DFT results

When Pb<sub>5</sub>Tc<sub>2</sub>O<sub>12</sub> in C2/c, #15 is calculated with DFT (r2SCAN), the net spin moment is 0.00 μ_B/atom.